First-principles data

Compound & Case & Method & Remark & Net spin moment (charge state -1) [μB] & Length of the H atom's shortest bond, to C (charge state -1) [Å] & Intrinsic atomic orbital (IAO) charge of the H atom (charge state -1) [e] & Largest Hirshfeld spin of one atom, on C (charge state -1) [μB] \\
\hline
Si vacancy with added H near the interface of SiO2 on 4H-SiC(11-20) & 4H-SiC side, 2.3 Å from interface no. 1 & HSE06 & one site in one model & 2 & 1.097 & 0.21 & 0.52 \\